Relaxed structures from a DFT study of Li on Al's site in Al8SbAs7 (F-43m)

They can include metastable forms and reference structures, such as a clean host or a free molecule. Learned potentials proposed many of the starting structures, and made any amorphous part.

A periodic cell (Al31As28LiSb4, charge -2), relaxed in r2SCAN:
64
Lattice="0 11.485 0 -11.485 0 0 0 0 11.485" pbc="T T T"
Sb -5.741 5.745 0.007
Sb -11.38 0.106 0.086
Al -4.321 1.425 1.423
Al -7.277 4.209 1.432
Al -10.061 7.166 1.423
Al -1.443 10.043 1.425
Al -1.431 4.293 1.469
Al -4.243 7.243 1.489
Al -7.193 10.055 1.469
Li -9.929 1.558 1.62
As -2.863 0.006 2.857
As -5.76 2.861 2.861
As -0.047 2.885 2.868
As -8.625 5.726 2.86
As -2.885 5.748 2.868
As -11.481 8.623 2.857
As -5.738 8.601 2.868
As -8.602 11.439 2.867
Al -7.261 1.432 4.222
Al -10.053 4.226 4.222
Al -1.486 7.241 4.235
Al -4.246 9.999 4.235
Al -1.425 1.48 4.285
Al -4.327 4.3 4.297
Al -7.187 7.159 4.297
Al -10.007 10.061 4.285
Sb -5.73 0.004 5.749
As -0.002 0 5.717
As -8.625 2.86 5.721
As -2.892 2.87 5.743
As -5.753 5.733 5.739
Sb -11.483 5.756 5.749
As -8.616 8.595 5.744
As -2.871 8.615 5.739
Al -10.061 1.425 7.168
Al -4.245 1.494 7.249
Al -1.497 4.246 7.228
Al -7.193 4.293 7.164
Al -9.992 7.241 7.249
Al -4.316 7.17 7.166
Al -7.24 9.989 7.228
Al -1.425 10.061 7.165
As -5.753 2.862 8.607
As -0.008 2.867 8.609
As -8.624 5.733 8.607
As -2.88 5.745 8.611
As -5.742 8.606 8.611
As -0.004 8.624 8.617
As -8.619 11.479 8.609
As -2.862 11.482 8.617
Al -1.451 1.442 10.034
Al -4.262 4.24 9.993
Al -7.246 7.225 9.993
Al -10.044 10.034 10.034
Al -7.212 1.465 10.07
Al -10.022 4.275 10.069
Al -1.432 7.172 10.053
Al -4.313 10.054 10.052
As -8.643 2.844 11.463
As -2.873 2.867 11.48
As -0.011 5.727 11.476
As -8.619 8.613 11.48
As -2.867 8.619 11.476
As -5.759 11.476 11.476

A periodic cell (Al31As28LiSb4), relaxed in r2SCAN:
64
Lattice="0 11.485 0 -11.485 0 0 0 0 11.485" pbc="T T T"
As -2.898 2.895 0.007
As -8.59 8.587 0.007
As -2.819 8.666 0.01
Sb -11.314 0.171 0.15
Al -4.325 1.42 1.422
Al -7.283 4.203 1.417
Al -10.065 7.161 1.423
Al -1.47 4.338 1.451
Al -4.228 7.258 1.487
Al -7.149 10.015 1.451
Al -1.425 10.06 1.526
Li -9.665 1.824 1.885
As -5.77 2.857 2.841
As -8.628 5.715 2.841
As -2.885 0.011 2.881
As -0.134 2.855 2.857
As -2.898 5.759 2.884
As -11.474 8.6 2.881
As -5.727 8.588 2.884
As -8.631 11.352 2.856
Al -7.27 1.458 4.2
Al -10.027 4.215 4.2
Al -1.468 1.442 4.332
Al -4.343 4.303 4.295
Al -7.182 7.142 4.295
Al -1.506 7.246 4.254
Al -10.043 10.017 4.331
Al -4.24 9.979 4.254
As -8.636 2.85 5.706
As -2.902 2.882 5.748
As -5.749 5.736 5.739
Sb -0.005 5.748 5.74
As -8.604 8.583 5.748
Sb -5.738 11.481 5.74
As -0.003 11.482 5.73
As -2.859 8.626 5.772
Al -7.189 4.297 7.146
Al -10.063 1.423 7.16
Al -1.511 4.26 7.23
Al -4.311 7.175 7.172
Al -7.225 9.974 7.229
Al -1.411 10.075 7.194
Al -4.233 1.511 7.266
Al -9.975 7.252 7.266
As -8.588 0.012 8.583
As -11.473 2.897 8.583
As -5.75 2.878 8.598
As -8.607 5.735 8.598
As -2.863 5.772 8.619
As -5.713 8.622 8.619
As -2.817 0.017 8.67
As -11.469 8.668 8.67
Al -7.176 1.454 10.042
Al -10.032 4.309 10.042
Al -4.258 4.265 9.975
Al -7.22 7.227 9.974
Al -1.423 1.574 10.06
Al -1.417 7.19 10.074
Al -9.911 10.062 10.059
Al -4.295 10.068 10.074
As -8.67 2.816 11.4
Sb -5.738 5.747 11.484
As -0.006 5.729 11.481
As -5.756 11.479 11.48

A periodic cell (Al31As28LiSb4, charge -1, atomic moments summing to 0.5 μB), relaxed in r2SCAN:
64
Lattice="0 11.485 0 -11.485 0 0 0 0 11.485" pbc="T T T"
As -5.754 -0.001 0
As -2.886 2.893 0.011
As -0.001 5.732 0
Sb -5.733 5.753 0.009
As -8.592 8.6 0.011
As -2.839 8.646 0.006
Sb -11.38 0.105 0.087
Al -4.32 1.429 1.43
Al -7.276 4.21 1.427
Al -10.057 7.166 1.43
Al -1.448 4.324 1.467
Al -4.231 7.254 1.494
Al -7.162 10.038 1.467
Al -1.444 10.041 1.501
Li -9.817 1.667 1.728
As -2.873 0.015 2.881
As -5.762 2.865 2.857
As -0.091 2.877 2.866
As -8.621 5.723 2.857
As -2.887 5.76 2.882
As -11.47 8.612 2.881
As -5.725 8.598 2.882
As -8.608 11.394 2.866
Al -7.263 1.446 4.212
Al -10.04 4.222 4.212
Al -1.443 1.47 4.314
Al -4.33 4.304 4.301
Al -7.181 7.155 4.301
Al -1.493 7.245 4.254
Al -10.015 10.042 4.315
Al -4.24 9.992 4.254
As -11.482 0.004 5.725
As -8.625 2.861 5.714
As -5.747 5.739 5.742
Sb -5.726 0.008 5.752
As -2.892 2.881 5.754
Sb -11.477 5.76 5.751
As -8.605 8.593 5.754
As -2.858 8.628 5.765
Al -10.055 1.43 7.164
Al -7.186 4.299 7.158
Al -1.498 4.262 7.232
Al -4.309 7.177 7.172
Al -7.224 9.987 7.232
Al -1.41 10.076 7.185
Al -4.234 1.507 7.264
Al -9.978 7.252 7.265
As -8.592 0.014 8.597
As -11.472 2.893 8.597
As -5.744 2.878 8.607
As -8.607 5.741 8.607
As -2.865 5.767 8.62
As -5.719 8.621 8.62
As -2.832 0.013 8.652
As -11.472 8.654 8.652
Al -1.443 1.538 10.042
Al -4.256 4.262 9.987
Al -7.223 7.23 9.986
Al -9.947 10.042 10.042
Al -7.185 1.47 10.06
Al -10.016 4.3 10.06
Al -1.417 7.185 10.07
Al -4.3 10.069 10.07
As -8.645 2.841 11.433

A periodic cell (Al31As28LiSb4, charge -2), relaxed in r2SCAN:
64
Lattice="0 11.485 0 -11.485 0 0 0 0 11.485" pbc="T T T"
As -5.74 0.015 0.002
As -2.869 2.861 0.012
As -11.468 5.746 0.002
As -8.622 8.615 0.011
Al -4.307 1.429 1.43
Al -1.433 4.318 1.429
Al -10.054 7.177 1.43
Al -7.167 10.051 1.43
Al -9.988 1.496 1.485
Al -7.222 4.262 1.48
Al -4.249 7.236 1.488
Al -1.499 9.985 1.491
As -2.876 0.009 2.865
As -5.731 2.867 2.853
As -0.003 2.87 2.867
As -2.867 5.74 2.874
As -8.617 5.752 2.853
As -11.476 8.607 2.865
As -5.743 8.618 2.875
As -8.614 11.481 2.867
Al -7.229 1.496 4.245
Al -9.989 4.255 4.245
Al -1.438 1.431 4.314
Al -4.356 4.332 4.324
Al -7.152 7.128 4.324
Al -1.515 7.279 4.275
Al -10.053 10.046 4.314
Al -4.204 9.969 4.274
As -11.48 0.003 5.742
As -8.62 2.864 5.742
As -2.866 2.885 5.733
As -5.742 5.743 5.722
Sb -0.003 5.741 5.737
As -8.598 8.618 5.733
Sb -5.744 11.481 5.736
As -2.882 8.602 5.752
Al -7.147 4.337 7.113
Al -1.459 10.025 7.12
Al -10.053 1.43 7.164
Al -4.247 1.495 7.227
Li -4.331 7.149 7.199
Al -9.988 7.237 7.227
Al -1.499 4.264 7.277
Al -7.219 9.985 7.277
As -8.62 0.022 8.607
As -11.461 2.863 8.606
As -5.734 2.892 8.604
As -8.593 5.749 8.604
As -2.849 5.742 8.609
As -5.741 8.634 8.609
As -0.008 8.614 8.607
As -2.87 11.475 8.608
Al -7.16 1.445 10.037
Al -1.494 1.491 9.982
Al -10.04 4.323 10.038
Al -4.188 4.273 9.969
Al -1.446 7.124 10.03
Al -7.211 7.295 9.968
Al -9.993 9.99 9.982
Al -4.36 10.037 10.03
Sb -0.001 0 11.483
As -8.606 2.878 11.472
Sb -5.735 5.749 11.46
As -2.87 8.614 11.465

A periodic cell (Al63As56LiSb8, charge -2), relaxed in r2SCAN:
128
Lattice="-11.485 0 11.485 0 11.485 11.485 -11.485 11.485 0" pbc="T T T"
Sb -0.001 0.005 0.002
As -2.879 2.867 0.019
As -8.62 8.608 0.02
As -2.877 0.02 2.866
As -5.738 2.875 2.875
As -0.002 2.876 2.875
As -8.609 5.747 2.874
As -11.466 8.607 2.866
As -8.61 11.485 2.875
Al -4.303 4.312 4.31
Al -7.173 7.182 4.31
Al -10.06 10.062 4.308
Al -12.908 12.911 4.309
As -8.609 2.875 5.745
As -5.74 5.745 5.744
As -14.351 8.618 5.742
As -8.62 8.615 5.738
As -14.355 14.35 5.739
As -11.476 11.494 5.752
As -8.618 14.352 5.758
Al -12.941 10.028 7.118
Al -7.174 4.311 7.181
Al -10.013 7.234 7.233
Al -4.307 7.178 7.176
Al -7.237 9.995 7.232
Al -10.051 12.919 7.168
Al -15.736 12.956 7.234
Al -12.975 15.732 7.232
As -8.62 0.021 8.609
As -11.466 2.866 8.606
As -14.351 5.742 8.618
As -8.62 5.739 8.614
As -2.867 5.748 8.617
As -17.231 8.621 8.621
As -11.505 8.612 8.611
As -5.736 8.618 8.617
As -14.358 11.464 8.611
As -8.611 11.49 8.617
As -17.231 14.35 8.615
As -11.48 14.358 8.617
Al -12.941 7.121 10.028
Al -7.237 7.233 9.995
Al -15.851 10.03 10.029
Al -10 9.98 9.979
Al -7.161 12.927 10.045
Al -12.989 12.967 9.98
Al -15.736 15.732 9.995
Al -10.042 15.808 10.045
Al -10.061 4.309 10.06
Al -4.299 10.057 10.057
Al -18.662 12.911 10.062
Al -12.912 18.67 10.057
As -8.609 2.878 11.482
As -11.475 5.752 11.494
As -14.358 8.613 11.463
As -8.611 8.617 11.49
As -17.218 11.495 11.494
Sb -11.484 11.483 11.482
As -5.739 11.483 11.485
As -14.351 14.357 11.49
As -8.61 14.358 11.481
Sb -17.222 17.232 11.498
As -11.485 17.23 11.485
As -14.353 20.1 11.493
Al -12.908 4.309 12.908
Al -10.051 7.169 12.918
Al -7.16 10.045 12.928
Al -18.662 10.063 12.909
Al -15.801 12.92 12.918
Al -4.305 12.919 12.919
Al -12.924 15.808 12.928
Al -10.051 18.666 12.919
Al -15.735 7.235 12.955
Al -12.988 9.981 12.966
Al -21.472 12.985 12.982
Al -9.99 12.978 12.978
Al -18.722 15.733 12.993
Al -7.223 15.745 12.97
Al -15.729 18.725 13.009
Al -12.973 21.482 12.996
As -14.355 5.74 14.348
As -17.231 8.616 14.348
As -8.619 5.757 14.351
As -11.479 8.618 14.356
As -14.351 11.49 14.355
As -8.61 11.48 14.359
As -17.212 14.352 14.352
As -11.488 14.357 14.358
As -14.35 17.224 14.377
As -17.229 20.104 14.378
Al -12.974 7.234 15.73
Al -15.736 9.996 15.73
Al -18.722 12.993 15.732
Al -7.223 12.97 15.745
Al -21.462 15.732 15.732
Al -9.998 15.745 15.744
Al -10.041 10.045 15.808
Al -12.924 12.927 15.808
Al -15.845 15.824 15.824
Al -18.631 18.609 15.824
Al -12.997 18.777 15.756
Al -15.676 21.457 15.755
As -14.352 8.618 17.232
Sb -17.222 11.499 17.23
As -11.484 11.485 17.229
As -14.349 14.377 17.224
Sb -22.957 17.233 17.23
As -17.229 17.227 17.225
Sb -11.511 17.226 17.226
As -20.077 20.104 17.225
Sb -17.228 22.942 17.226
Al -18.63 15.824 18.609
Al -12.912 10.058 18.669
Al -10.05 12.92 18.664
Al -15.729 13.009 18.724
Al -21.446 18.725 18.724
Li -15.8 18.662 18.666
Al -12.997 15.756 18.776
Al -18.7 21.459 18.778
As -14.353 11.493 20.1
As -17.23 14.376 20.103
As -20.078 17.225 20.104
As -22.961 20.102 20.101
Al -12.974 12.998 21.481
Al -15.678 15.756 21.456
Al -18.7 18.778 21.459
Al -21.461 21.485 21.484
Sb -17.227 17.227 22.943

A periodic cell (Al31As28LiSb4, charge -2), relaxed in HSE06:
64
Lattice="0 11.485 0 -11.485 0 0 0 0 11.485" pbc="T T T"
As -5.74 0.016 0.004
As -2.869 2.862 0.013
As -11.467 5.744 0.004
As -8.622 8.615 0.013
Al -4.307 1.431 1.43
Al -1.435 4.319 1.431
Al -10.053 7.177 1.43
Al -7.165 10.049 1.431
Al -9.99 1.494 1.485
Al -7.22 4.263 1.479
Al -4.249 7.235 1.488
Al -1.501 9.983 1.49
As -2.875 0.012 2.863
As -5.733 2.865 2.853
As -0.004 2.872 2.868
As -2.867 5.742 2.879
As -8.619 5.751 2.853
As -11.472 8.609 2.863
As -5.742 8.617 2.879
As -8.612 11.48 2.868
Al -7.227 1.494 4.249
Al -9.99 4.257 4.249
Al -1.439 1.433 4.315
Al -4.358 4.33 4.322
Al -7.154 7.126 4.322
Al -1.514 7.285 4.272
Al -10.051 10.045 4.315
Al -4.199 9.97 4.272
As -11.478 0.005 5.741
As -8.62 2.864 5.743
As -2.867 2.888 5.734
As -5.74 5.744 5.721
Sb -0.012 5.742 5.736
As -8.596 8.617 5.735
Sb -5.742 11.472 5.736
As -2.881 8.603 5.751
Al -7.147 4.337 7.111
Al -1.458 10.026 7.116
Al -10.053 1.431 7.165
Al -4.248 1.494 7.227
Al -9.99 7.236 7.227
Li -4.331 7.15 7.195
Al -1.499 4.264 7.281
Al -7.22 9.984 7.281
As -8.621 0.024 8.608
As -11.459 2.862 8.608
As -5.735 2.895 8.603
As -8.589 5.749 8.603
As -2.85 5.745 8.609
As -5.739 8.633 8.609
As -0.013 8.613 8.606
As -2.871 11.471 8.606
Al -7.16 1.445 10.037
Al -1.497 1.492 9.98
Al -10.039 4.324 10.037
Al -4.186 4.272 9.969
Al -1.445 7.122 10.031
Al -7.211 7.297 9.969
Al -9.992 9.987 9.98
Al -4.362 10.039 10.031
As -8.606 2.878 11.471
Sb -5.734 5.75 11.454
As -2.871 8.613 11.461
Sb -0.003 11.481 11.48

A periodic cell (Al31As28LiSb4, charge -1, net moment 1 μB), relaxed in HSE06 with forces of up to 0.12 eV/Å left:
64
Lattice="0 11.485 0 -11.485 0 0 0 0 11.485" pbc="T T T"
As -2.857 2.865 0.01
As -11.458 5.743 0.001
As -8.62 8.629 0.013
Al -4.297 1.436 1.427
Al -1.425 4.325 1.425
Al -10.052 7.175 1.426
Al -7.151 10.054 1.423
Al -9.973 1.499 1.475
Al -7.221 4.259 1.472
Al -4.238 7.242 1.479
Al -1.488 9.991 1.484
As -5.728 2.876 2.849
As -8.615 5.752 2.842
As -8.604 0 2.859
As -2.863 0.02 2.855
As 0 2.876 2.862
As -2.865 5.75 2.873
As -11.465 8.619 2.854
As -5.738 8.62 2.874
Al -7.221 1.497 4.229
Al -9.981 4.258 4.23
Al -4.184 9.966 4.247
Al -1.433 1.44 4.308
Al -4.351 4.344 4.318
Al -7.152 7.124 4.306
Al -1.514 7.295 4.251
Al -10.048 10.053 4.301
As -11.473 0.012 5.726
As -8.616 2.87 5.737
As -2.871 2.894 5.725
As -5.745 5.758 5.721
Sb -0.012 5.758 5.734
As -8.602 8.612 5.713
Sb -5.726 11.483 5.726
As -2.887 8.606 5.764
Al -10.052 1.435 7.145
Al -7.14 4.34 7.102
Al -1.443 10.032 7.104
Al -4.239 1.499 7.221
Al -9.979 7.239 7.22
Li -4.329 7.156 7.194
Al -7.22 9.982 7.221
Al -1.507 4.274 7.252
As -8.609 0.025 8.601
As -11.46 2.877 8.601
As -5.732 2.898 8.593
As -8.592 5.744 8.592
As -2.847 5.757 8.63
As -0.01 8.618 8.598
As -5.768 8.668 8.647
As -2.859 11.477 8.59
Al -7.144 1.448 10.027
Al -1.49 1.494 9.958
Al -10.034 4.326 10.034
Al -4.186 4.262 9.957
Al -1.424 7.131 10.038
Al -7.225 7.268 9.965
Al -9.979 9.983 9.955
Al -4.316 10.055 10.038
Sb -11.476 0.008 11.472
As -5.733 0.021 11.482
As -8.598 2.877 11.459
Sb -5.727 5.751 11.459
As -2.855 8.618 11.462

A periodic cell (Al31As28LiSb4, charge -2), relaxed in DD-RSH-CAM:
64
Lattice="0 11.485 0 -11.485 0 0 0 0 11.485" pbc="T T T"
As -5.74 0.016 0.004
As -2.869 2.862 0.013
As -11.468 5.744 0.004
As -8.622 8.615 0.013
Al -4.307 1.43 1.43
Al -1.435 4.319 1.431
Al -10.053 7.177 1.43
Al -7.165 10.049 1.431
Al -9.989 1.495 1.485
Al -7.22 4.263 1.479
Al -4.249 7.235 1.488
Al -1.501 9.983 1.491
As -2.875 0.012 2.864
As -5.732 2.865 2.853
As -0.004 2.872 2.868
As -2.867 5.742 2.879
As -8.618 5.752 2.853
As -11.472 8.608 2.864
As -5.742 8.617 2.879
As -8.612 11.48 2.868
Al -7.228 1.494 4.249
Al -9.99 4.257 4.249
Al -1.439 1.432 4.315
Al -4.357 4.33 4.323
Al -7.154 7.127 4.323
Al -1.515 7.285 4.272
Al -10.052 10.045 4.315
Al -4.199 9.969 4.272
As -11.479 0.005 5.742
As -8.62 2.865 5.744
As -2.867 2.889 5.734
As -5.738 5.746 5.722
Sb -0.013 5.742 5.736
As -8.595 8.617 5.734
Sb -5.742 11.471 5.736
As -2.884 8.6 5.754
Al -7.146 4.338 7.111
Al -1.459 10.025 7.117
Al -10.053 1.431 7.165
Al -4.248 1.494 7.227
Li -4.332 7.149 7.196
Al -9.99 7.236 7.227
Al -1.5 4.263 7.281
Al -7.22 9.984 7.281
As -8.621 0.025 8.608
As -11.459 2.863 8.608
As -5.735 2.895 8.603
As -8.589 5.749 8.603
As -2.852 5.747 8.607
As -5.737 8.632 8.606
As -0.013 8.613 8.606
As -2.871 11.471 8.606
Al -7.16 1.445 10.037
Al -1.497 1.492 9.98
Al -10.039 4.324 10.037
Al -4.186 4.272 9.968
Al -1.445 7.122 10.031
Al -7.212 7.298 9.968
Al -9.992 9.987 9.98
Al -4.362 10.038 10.031
As -8.606 2.878 11.471
Sb -5.734 5.75 11.453
As -2.871 8.613 11.461
Sb -0.003 11.481 11.48

A periodic cell (Al31As28LiSb4, charge -1, net moment 1 μB), relaxed in DD-RSH-CAM with forces of up to 0.14 eV/Å left:
64
Lattice="0 11.485 0 -11.485 0 0 0 0 11.485" pbc="T T T"
As -2.861 2.866 0.011
As -8.615 8.628 0.01
Al -4.299 1.429 1.422
Al -1.422 4.326 1.421
Al -10.052 7.181 1.423
Al -7.154 10.059 1.424
Al -9.969 1.504 1.479
Al -7.219 4.26 1.477
Al -4.234 7.241 1.483
Al -1.495 9.986 1.489
As -5.72 2.876 2.848
As -8.614 5.76 2.841
As -8.607 0.001 2.861
As -2.868 0.018 2.859
As -0.004 2.877 2.862
As -2.864 5.744 2.87
As -11.467 8.616 2.857
As -5.743 8.62 2.869
Al -7.221 1.504 4.226
Al -9.972 4.257 4.227
Al -1.43 1.435 4.309
Al -4.345 4.343 4.32
Al -7.151 7.132 4.309
Al -1.518 7.294 4.252
Al -4.184 9.961 4.25
Al -10.051 10.055 4.302
As -11.476 0.007 5.733
Sb -5.733 0.002 5.726
As -8.614 2.87 5.74
As -2.866 2.892 5.721
As -5.742 5.76 5.72
Sb -0.014 5.755 5.733
As -8.604 8.616 5.712
As -2.895 8.595 5.771
Al -10.051 1.432 7.15
Al -7.138 4.341 7.107
Al -1.448 10.028 7.109
Al -4.234 1.503 7.22
Al -9.974 7.239 7.221
Li -4.333 7.154 7.201
Al -7.224 9.983 7.237
Al -1.504 4.267 7.262
As -8.609 0.027 8.603
As -11.457 2.874 8.599
As -5.732 2.898 8.595
As -8.592 5.742 8.593
As -2.852 5.764 8.61
As -0.01 8.616 8.598
As -5.753 8.656 8.623
As -2.861 11.48 8.591
Al -7.148 1.452 10.03
Al -1.49 1.498 9.961
Al -10.034 4.326 10.034
Al -4.175 4.266 9.953
Al -1.429 7.129 10.032
Al -7.219 7.28 9.958
Al -9.978 9.985 9.96
Al -4.321 10.048 10.029
Sb -11.482 0.01 11.479
As -5.734 0.015 11.473
As -8.599 2.882 11.461
As -11.459 5.747 11.482
Sb -5.728 5.753 11.457
As -2.858 8.614 11.459
